Calculated properties

At the r²SCAN level, Er3 Ru4 Si12 [Cmce] shows a mean Er Bader volume of 14.7 Å3, a mean Ru Bader volume of 18.9 Å3 and a mean Si Bader volume of 15.0 Å3.
According to r²SCAN, Ca7 Mg1 Zn2 [I4/mmm] has a mean Ca Bader volume of 20.8 Å3, a mean Mg Bader volume of 71.5 Å3 and a mean Zn Bader volume of 62.4 Å3.